| Formula | Symmetry | System | Functional | Remark | Result |
|---|---|---|---|---|---|
| Mg2PN3 | Cmc21 | Sc on Mg's site, in the growth that favours it most | r2SCAN with HSE06 band edges | - | formation energy with the Fermi level at midgap 0.92 eV |
| orthorhombic MnNi6Pt5 | No. 65 | - | r2SCAN + SOC | - | orbital magnetic moment of manganese with spins along the b axis 0.026 μB; Mn orbital moment for magnetization along the c axis 0.039 μB |
| Tb2Co(SO4)2(TeO3)2 | P-1 | at 300 K | r2SCAN+U | - | wavenumber below which modes carry 90% of the heat in a polycrystal with 100 nm grains 197 cm^-1 |
| monoclinic Pr(SO4)(OH) | No. 14 | for T = 300 K | r2SCAN | - | Cv-weighted anharmonic phonon linewidth as % of frequency 2.0 |
| C2H10Ce2F10N2 | C2/c | electrons | r2SCAN + SOC | The electrons are so heavy that they may hop rather than move in bands, which the calculation assumes | highest power factor normalised by the relaxation time at room temperature 1.3 ×10¹⁰ W/(m K² s); highest power factor normalised by the relaxation time at 600 K 0.98 ×10¹⁰ W/(m K² s); highest power factor normalised by the relaxation time at 900 K 0.78 ×10¹⁰ W/(m K² s) |
| 18H-SiC | P3m1 | - | r2SCAN | signs depend on the cell's orientation | r33 Pockels coefficient -0.15 pm/V |
| monoclinic La8CoPt2 | No. 12 | - | r2SCAN | - | Vzz(Pt) 23.8 ×10²¹ V/m²; platinum electric field gradient (EFG) asymmetry parameter 0.45 |
| hexagonal YFe3Si2 | No. 191 | - | r2SCAN + SOC | - | magnetocrystalline anisotropy coefficient -0.76 MJ/m³; magnetic anisotropy energy (MAE) -0.14 meV per magnetic atom |
| trigonal Eu2GeI6 | No. 162 | - | r2SCAN + SOC | - | magnetocrystalline anisotropy coefficient 0.087 MJ/m³; magnetic anisotropy energy (MAE) 0.10 meV per magnetic atom |
| tetragonal ScIr2Zn | No. 123 | - | r2SCAN | - | Vzz(Ir) -3.32 ×10²¹ V/m²; iridium electric field gradient (EFG) asymmetry parameter 0.00 |
| hexagonal Zr3NiRhPtAl3 | No. 174 | - | r2SCAN | - | Vzz(Pt) 43.0 ×10²¹ V/m²; platinum electric field gradient (EFG) asymmetry parameter 0.00 |
| tetragonal V4MnRu | No. 123 | - | r2SCAN + SOC | - | Mn orbital moment for magnetization along the c axis 0.011 μB; Mn orbital moment for magnetization along the a axis 0.009 μB |
| hexagonal Hf6MnSb2 | No. 189 | - | r2SCAN + SOC | - | magnetocrystalline anisotropy coefficient 2.08 MJ/m³; magnetic anisotropy energy (MAE) 2.4 meV per magnetic atom |
| tetragonal YMnRuSi2 | No. 119 | - | r2SCAN + SOC | - | Y orbital moment for magnetization along the c axis 0.003 μB; Mn orbital moment for magnetization along the c axis 0.030 μB; Y orbital moment for magnetization along the a axis 0.001 μB; Mn orbital moment for magnetization along the a axis 0.030 μB |
| rhombohedral BaMnF6 | No. 148 | - | r2SCAN + SOC | - | Mn orbital moment for magnetization along the a axis -0.016 μB |
| rhombohedral NiIr3B3 | No. 148 | 193Ir nuclear gamma resonance (NGR) spectrum | r2SCAN | - | Ir Mössbauer ΔEQ 2.47 mm/s; Vzz(Ir) 14.3 ×10²¹ V/m²; iridium electric field gradient (EFG) asymmetry parameter 0.86 |
| orthorhombic YMn3Ni2 | No. 38 | - | r2SCAN | - | 11 component of the elastic stiffness tensor in Voigt notation 207 GPa; 12 component of the elastic stiffness tensor in Voigt notation 67.8 GPa; 13 component of the elastic stiffness tensor in Voigt notation 65.6 GPa; 22 component of the elastic stiffness tensor in Voigt notation 137 GPa; 23 component of the elastic stiffness tensor in Voigt notation 65.7 GPa; 33 component of the elastic stiffness tensor in Voigt notation 146 GPa |
| tetragonal Zr5Os4Ag | No. 123 | neutral point defect V_{Ag}, Ag-rich chemical potentials | r2SCAN | ends as Os on Ag's site beside a vacancy of Os | ΔM_tot 0.0 μB |
| tetragonal BaAuZnSn2 | No. 119 | - | r2SCAN | - | Au NQCC (absolute value) 125 MHz; highest Au NQR frequency 62.4 MHz |
| AlRuO4 | P21/c | - | r2SCAN + SOC | - | orbital magnetic moment of ruthenium with spins along the b axis -0.010 μB; orbital moment μL of Ru for spins parallel to [−0.77 0 1] -0.010 μB |
| tetragonal Hf3Fe2Au | No. 123 | - | r2SCAN | - | Vzz(Au) -19.7 ×10²¹ V/m²; gold electric field gradient (EFG) asymmetry parameter 0.00; Au NQCC (absolute value) 260 MHz; highest Au NQR frequency 130 MHz |
| monolayer Bi2Se3 supported on 1T-TaS2 | - | - | r2SCAN+rVV10 | - | vacuum level shift on adding the 2D layer -0.084 eV |
| tetragonal CuPS3 | No. 136 | - | r2SCAN + SOC | The undoped crystal's own electrons and holes change the coefficient by 10 μV/K or more up to 10¹⁸ per cm³ at 900 K, and the second set's often at heavier doping and lower temperature too. Those values hang on the gap, and on giving electrons and holes the same relaxation time. r2SCAN usually makes a gap too narrow | equilibrium electron-hole pair density of the undoped crystal at 600 K 9.4e+14 cm^-3 |
| tetragonal Nb2MoIr | No. 123 | 193Ir nuclear gamma resonance (NGR) spectrum | r2SCAN | - | Ir Mössbauer ΔEQ -3.78 mm/s; Vzz(Ir) -24.5 ×10²¹ V/m²; iridium electric field gradient (EFG) asymmetry parameter 0.00 |